Simulation summary

1. LaMg2Sn (space group P4/mmm): r²SCAN avg. Bader charge (La) 1.00 e, avg. Bader charge (Mg) 0.57 e, avg. Bader charge (Sn) -2.14 e
2. V2CrNi intermetallic (space group P4/mmm): r²SCAN log-log slope of magnetic moment versus volume 3.77, inverse volume compressibility 163 GPa
3. La3Ge2Si2 (space group C2/m): r²SCAN absorptive part ε_2 of the interband dielectric function averaged from 800 to 2500 nm 27
4. calcium zinc manganese oxide (Ca2ZnMnO5) (space group Cmc21): r2SCAN+U energy separation between the spin-up and spin-down valence band maxima 0.13 eV, energy separation between the spin-up and spin-down conduction band minima 1.29 eV